First-principles data

antipolar orthorhombic (Pbca) HfO2 with Mg on 6.25% of the cation sites and compensating vacancies on 3.12% of the O sites, clamped to the polar phase's (111) plane at -2% biaxial strain, in its own lowest orientation, one quasi-random Hf30Mg2O62 cell
functional: LDA
remark: not checked against measurements
total energy difference with respect to the Pca2_1 ferroelectric film: -25.3 meV per formula unit

cubic Y2O3 [Ia-3], Ca on Y's site next to N on O's site, charge -1, spin 1/2, on the Y site with 6 O at a mean 2.28 Å, about C1 symmetry, nucleus: Ca with 5 O at 2.29 to 2.41 Å and 1 N at 2.51 Å, part of the defect, 2.51 Å from the atom with the most spin
functional: DD-PBE0 on HSE06 geometries
remark: the isotropic part lacks core polarization
a_iso for calcium-43: -11.9 MHz
anisotropic ⁴³Ca hyperfine constant b (A∥ = a + 2b): -3.27 MHz

monoclinic ZrO2 [P21/c], F on O's site next to Nb on Zr's site, in its lowest form at each charge
functional: HSE06
remark: the supercell may bias an open shell's anisotropy; not checked against measurements
formation enthalpy change ΔH_f of the defect (q = +1, E_F = E_VBM) at -1.5% hydrostatic volumetric strain: -35 meV
formation enthalpy change ΔH_f of the defect (q = +1, E_F = E_VBM) at +1.5% hydrostatic volumetric strain: 22 meV
change in defect formation energy at -2% biaxial strain in the (001) plane for charge state +1, with the Fermi level at the VBM: -152 meV
change in defect formation energy at +2% biaxial strain in the (001) plane for charge state +1, with the Fermi level at the VBM: 59 meV
formation energy change ΔE_form at the VBM for defect charge +1 (uniaxial stress ∥ [100], -1% strain): -29 meV
formation energy change ΔE_form at the VBM for defect charge +1 (uniaxial stress ∥ [100], +1% strain): 25 meV

amorphous gallium-zinc oxide (2:1 Ga:Zn), O atom (bonded to 3 Ga; 2.46 Å from the defect) at interstitial H (charge -1; as H on metal; nearest metals Ga at 1.5 Å, Ga at 2.6 Å, Ga at 2.8 Å, Ga at 3.1 Å and Zn at 3.1 Å)
functional: HSE06 on r²SCAN geometries
remark: such values missed their lab check; a learned potential made the glass; usually not the lowest form at this charge; includes a lasting rearrangement of the glass
C_Q(¹⁷O): 6.11 MHz